First-principles data

- Mo2SSe2Te (space group C2/m), two-dimensional crystal, 1-layer: HSE06+D3 cleavage energy 0.34 J/m²
- PtHfS3Se (space group Pm), two-dimensional crystal, 2-layer slab: PET-OMAD-S+D3(BJ) (machine-learned potential) cleavage energy 0.75 J/m²
- GeSeTe (space group C2/m), two-dimensional crystal, 2-layer slab: r²SCAN+D3(BJ) cleavage energy 0.39 J/m²
- In3Ga3S2Te4 (space group Cm), sheet, 1 layer: HSE06+D3 cleavage energy 0.17 J/m²